Computed values

Calculations on a Ga atom (bonded to 4 O; 3.93 Å from the defect) at an O vacancy holding two H (charge 0; as two H on metals; the missing O was bonded to 3 Ga and 1 Zn; nearest metals Ga at 1.7 Å, Ga at 2.0 Å, Ga at 2.4 Å, Zn at 2.7 Å and Ga at 3.5 Å) in amorphous multicomponent oxide with In, Ga and Zn cations in a mole ratio of 1:4:1 with r2SCAN meta-GGA (remark: not checked against measurements; a learned potential made the glass; with the core hole its sign may differ) yield an initial-state Ga 1s binding-energy shift (relative to its element's mean in the defect-free film) of -0.02 eV and an initial-state Ga 1s binding-energy shift (relative to the same atom without the defect) of -0.27 eV.
Calculations on a Ga atom (bonded to 5 O; 3.99 Å from the defect) at an O vacancy holding one H (charge +1; as H on metal; the missing O was bonded to 2 In and 1 Ga; nearest metals Ga at 1.9 Å, In at 2.3 Å, In at 2.3 Å, Zn at 3.0 Å and In at 3.7 Å) in amorphous multicomponent oxide with In, Ga and Zn cations in a mole ratio of 1:2:1 with r2SCAN meta-GGA (remark: not checked against measurements; a learned potential made the glass; without the cell's charged background, about 0.2 eV higher per unit of positive charge; with the core hole its sign may differ) yield an initial-state Ga 1s binding-energy shift (relative to its element's mean in the defect-free film) of 0.19 eV and an initial-state Ga 1s binding-energy shift (relative to the same atom without the defect) of 0.13 eV.
Calculations on a Ga atom (bonded to 4 O; 3.79 Å from the defect) at interstitial H (charge +1; as a hydroxyl; nearest metals Zn at 2.3 Å, Zn at 2.4 Å, Ga at 2.5 Å, Zn at 2.8 Å and Zn at 3.0 Å) in amorphous Ga-Zn oxide (Ga:Zn = 1:2) with r2SCAN meta-GGA (remark: not checked against measurements; a learned potential made the glass; without the cell's charged background, about 0.2 eV higher per unit of positive charge; with the core hole its sign may differ) yield an initial-state Ga 1s binding-energy shift (relative to its element's mean in the defect-free film) of 0.21 eV and an initial-state Ga 1s binding-energy shift (relative to the same atom without the defect) of -0.07 eV.
Calculations on a Ga atom (bonded to 4 O; 3.49 Å from the defect) at an O vacancy with one H 2.3 Å away (charge -1; as H on metal; the missing O was bonded to 2 In and 1 Zn; the metals nearest to the vacant site are In at 1.6 Å, In at 1.8 Å, Zn at 2.3 Å, Zn at 2.8 Å and Zn at 3.3 Å) in amorphous multicomponent oxide with In, Ga and Zn cations in a mole ratio of 2:1:2 with r2SCAN meta-GGA (remark: not checked against measurements; a learned potential made the glass; metals trap two of the electrons, and in HSE06 such forms are almost never as stable as charge +1; without the cell's charged background, about 0.2 eV higher per unit of positive charge; with the core hole its sign may differ) yield an initial-state Ga 1s binding-energy shift (relative to its element's mean in the defect-free film) of -0.06 eV and an initial-state Ga 1s binding-energy shift (relative to the same atom without the defect) of -0.15 eV.
With r2SCAN meta-GGA, we obtain for a Ga atom (bonded to 5 O; 3.73 Å from the defect) at interstitial H (charge +1; as a hydroxyl; nearest metals Ga at 2.4 Å, In at 2.6 Å, In at 2.7 Å, In at 2.9 Å and Ga at 3.1 Å) in amorphous ternary oxide containing indium and gallium in a mole ratio of 1 to 2 (remark: not checked against measurements; a learned potential made the glass; without the cell's charged background, about 0.2 eV higher per unit of positive charge; with the core hole its sign may differ) an initial-state Ga 1s binding-energy shift (relative to its element's mean in the defect-free film) of 0.14 eV and an initial-state Ga 1s binding-energy shift (relative to the same atom without the defect) of 0.08 eV.
With r2SCAN meta-GGA, we obtain for a Ga atom (bonded to 4 O; 3.10 Å from the defect) at interstitial H (charge -1; as H on metal; nearest metals Ga at 1.8 Å, In at 1.9 Å, Ga at 3.1 Å, Ga at 3.3 Å and Ga at 3.3 Å) in amorphous multicomponent oxide with In, Ga and Zn cations in a mole ratio of 1:3:2 (remark: not checked against measurements; a learned potential made the glass; usually not the lowest form at this charge; includes a lasting rearrangement of the glass; without the cell's charged background, about 0.2 eV higher per unit of positive charge; with the core hole its sign may differ) an initial-state Ga 1s binding-energy shift (relative to its element's mean in the defect-free film) of -0.02 eV and an initial-state Ga 1s binding-energy shift (relative to the same atom without the defect) of 0.30 eV.
Calculations on a Ga atom (bonded to 5 O; to 4 O without the defect; 3.12 Å from the defect) at an O vacancy (charge +2; the missing O was bonded to 3 Ga; nearest metals Ga at 1.6 Å, Ga at 2.4 Å, Ga at 3.1 Å, In at 3.3 Å and Ga at 3.6 Å) in amorphous In-Ga oxide (In:Ga = 1:5) with r2SCAN meta-GGA (remark: not checked against measurements; a learned potential made the glass; includes a lasting rearrangement of the glass; without the cell's charged background, about 0.2 eV higher per unit of positive charge; with the core hole its sign may differ) yield an initial-state Ga 1s binding-energy shift (relative to its element's mean in the defect-free film) of 0.37 eV and an initial-state Ga 1s binding-energy shift (relative to the same atom without the defect) of 0.32 eV.
Calculations on a Ga atom (neighbours O at 1.86, 1.86 and 1.87 Å; H at 1.56 Å; nearest metal Ga at 2.96 Å; 1.56 Å from the defect) at an O vacancy holding one H (charge +1; as H on metal; the missing O was bonded to 3 Ga; nearest metals Ga at 1.9 Å, Ga at 2.2 Å, Ga at 2.2 Å, Ga at 3.2 Å and Ga at 3.4 Å) in amorphous-phase Ga2O3 with r2SCAN meta-GGA (remark: not checked against measurements; a learned potential made the glass; without the cell's charged background, about 0.2 eV higher per unit of positive charge; with the core hole its sign may differ) yield an initial-state Ga 1s binding-energy shift (relative to its element's mean in the defect-free film) of 0.20 eV and an initial-state Ga 1s binding-energy shift (relative to the same atom without the defect) of -0.01 eV.
With r2SCAN meta-GGA, we obtain for a Ga atom (bonded to 4 O; 3.51 Å from the defect) at an O vacancy with one H 3.7 Å away (charge -1; as H on metal; the missing O was bonded to 1 In and 2 Ga; the metals nearest to the vacant site are In at 1.5 Å, In at 2.0 Å, In at 2.4 Å, In at 3.3 Å and Ga at 3.3 Å) in amorphous ternary oxide containing indium and gallium in a mole ratio of 1 to 1 (remark: not checked against measurements; a learned potential made the glass; it may ionize in a larger cell; metals trap two of the electrons, and in HSE06 such forms are almost never as stable as charge +1; without the cell's charged background, about 0.2 eV higher per unit of positive charge; with the core hole its sign may differ) an initial-state Ga 1s binding-energy shift (relative to its element's mean in the defect-free film) of 0.10 eV and an initial-state Ga 1s binding-energy shift (relative to the same atom without the defect) of 0.01 eV.
With r2SCAN meta-GGA, we obtain for a Ga atom (bonded to 5 O; 3.93 Å from the defect) at an O vacancy (charge +2; the missing O was bonded to 3 Ga; nearest metals Ga at 1.8 Å, Ga at 1.9 Å, Ga at 2.6 Å, Ga at 3.2 Å and Ga at 3.3 Å) in amorphous Ga-Zn oxide (Ga:Zn = 5:1) (remark: not checked against measurements; a learned potential made the glass; includes a lasting rearrangement of the glass; without the cell's charged background, about 0.2 eV higher per unit of positive charge; with the core hole its sign may differ) an initial-state Ga 1s binding-energy shift (relative to its element's mean in the defect-free film) of 0.35 eV and an initial-state Ga 1s binding-energy shift (relative to the same atom without the defect) of 0.32 eV.
Calculations on a Ga atom (bonded to 4 O; to 5 O without the defect; 2.40 Å from the defect) at an O vacancy (charge +2; the missing O was bonded to 1 In and 2 Ga; nearest metals Ga at 2.4 Å, In at 2.5 Å, Ga at 3.4 Å, In at 3.4 Å and Ga at 3.4 Å) in amorphous multicomponent oxide with In, Ga and Zn cations in a mole ratio of 2:3:1 with r2SCAN meta-GGA (remark: not checked against measurements; a learned potential made the glass; includes a lasting rearrangement of the glass; without the cell's charged background, about 0.2 eV higher per unit of positive charge; with the core hole its sign may differ) yield an initial-state Ga 1s binding-energy shift (relative to its element's mean in the defect-free film) of -0.19 eV and an initial-state Ga 1s binding-energy shift (relative to the same atom without the defect) of 0.18 eV.
With r2SCAN meta-GGA, we obtain for a Ga atom (bonded to 4 O; 3.77 Å from the defect) at an O vacancy (charge +2; the missing O was bonded to 2 Ga and 1 Zn; nearest metals Ga at 1.7 Å, Ga at 2.0 Å, Zn at 2.3 Å, Ga at 2.6 Å and Ga at 2.7 Å) in amorphous Ga-Zn oxide (Ga:Zn = 1:1) (remark: not checked against measurements; a learned potential made the glass; without the cell's charged background, about 0.2 eV higher per unit of positive charge; with the core hole its sign may differ) an initial-state Ga 1s binding-energy shift (relative to its element's mean in the defect-free film) of 0.28 eV and an initial-state Ga 1s binding-energy shift (relative to the same atom without the defect) of 0.41 eV.